We ran PBEsol+D3(BJ) on triclinic Rb<sub>5</sub>SrK<sub>2</sub>Zn<sub>4</sub>Ge<sub>4</sub> (P1, triclinic) (near configuration) (remark: doubtful) and found that its total spin moment m<sub>s</sub> of the cell is 0.000 μ_B.

When the (11-20) surface of rhombohedral SrNiH<sub>6</sub> (R-3m, rhombohedral) (film 7.0 angstroms in thickness) is calculated with HSEsol+SOC, the ionization potential is 6.01 eV.

When Ta replacing Hf (TaHf) (site 1 of 3) in trigonal ordered Hf<sub>0.6</sub>Ti<sub>0.4</sub>Se<sub>1.8</sub>Te<sub>0.2</sub> (P3m1, trigonal) (1-in-9 replacement) is calculated with rVV10, the N(E) within ~0.4 eV of E<sub>F</sub> is 0.335 states/eV per atom.

We ran HISS on the (010) surface of monoclinic AgCdInS<sub>3</sub> (Cm, monoclinic) (film 8.1 angstroms in thickness) and found that its ionization potential is 6.80 eV.

We ran HISS on monoclinic Pt<sub>3</sub>Ag<sub>2</sub>Cu<sub>2</sub> (C2/m, monoclinic) and found that its N(E) within ~0.4 eV of E<sub>F</sub> is 0.298 states/eV per atom.

When Al replacing Pd (AlPd) in atokite (Pd<sub>3</sub>Sn) (1-in-24 replacement) is calculated with HSE06 (remark: doubtful: it includes the strain energy of another functional's geometry), the energy of substitution is -0.46 eV.

We ran PBEsol on the (110) surface of D03 Fe<sub>3</sub>Ge (film 8.0 angstroms in thickness) and found that its magnetic moment is 1.54 μ_B/atom.

When the neutral Mn vacancy (VMn) in tetragonal Nb<sub>2</sub>CrMn (P4/mmm, tetragonal) (32-atom simulation cell) is calculated with vdW-DF-cx, the N(E) within ~0.4 eV of E<sub>F</sub> is 0.842 states/eV per atom.

When monoclinic HgC<sub>4</sub>N<sub>2</sub>H<sub>4</sub>Br<sub>2</sub> (C2/m, monoclinic) is calculated with MS2, the theoretical bandgap is 2.57 eV.

When a slab cut parallel to the (10-10) plane of Mn<sub>3</sub>Sn (about 9 Å thick, with germanium in place of the outermost tin) is calculated with HSEsol (remark: doubtful: the result may owe much to the strain of another method's geometry), the vacuum work function is 4.29 eV.

We ran SCAN+rVV10 on the (010) surface of CaMg2S3 (Immm) (10.8 Å film) (remark: doubtful: it includes the strain energy of another functional's geometry) and found that its surface energy is 0.55 J/m2.

When Mo replacing Ti (MoTi) (3-fold site) in rhombohedral Hf<sub>4</sub>Ti<sub>4</sub>C<sub>5</sub> (R3m, rhombohedral) (with 25% molybdenum) is calculated with HISS, the N(E) within ~0.4 eV of E<sub>F</sub> is 0.214 states/eV per atom.

We ran PBEsol on monoclinic Cd<sub>3</sub>TeSe<sub>2</sub> (C2, monoclinic) and found that its N(E) within ~0.4 eV of E<sub>F</sub> is 0.061 states/eV per atom and its mixing enthalpy with respect to P3121 CdTe and P3121 CdSe is 9.999 meV/atom.

We ran PBEsol on Ga replacing Zn (GaZn) in β-ZnMoO<sub>4</sub> (1-in-4 replacement) and found that its theoretical largest spacing between adjacent energy levels near the Fermi level is 2.191 eV and its theoretical energy separation between the highest filled and lowest empty states is 0.000 eV. Measurements on undoped ZnMoO4 (wolframite, P2/c) find a band gap of 3.22 eV.

When W substituting for Mo in Hf2MoO6 (P-1) (1 in 4) is calculated with PBEsol, the a-axis lattice constant is 3.299 Å, the lattice constant b is 4.040 Å, the unit-cell parameter c is 7.867 Å, the doped-site bond distance d<sub>avg</sub>, averaged over the 6 nearest neighbours is 1.989 Å and the ΔV<sub>atom</sub>/V<sub>atom</sub> is 0.099 %.

When rhombohedral CsCrSe<sub>2</sub> (R3m, rhombohedral) is calculated with HSE06, the a-axis lattice constant is 3.887 Å, the unit-cell parameter c is 24.19 Å, the theoretical density is 5.397 g/cm^3, the mean nearest-neighbour distance is 2.824 Å and the mean separation ⟨d⟩ between cesium and its 6 closest neighbors is 3.525 Å.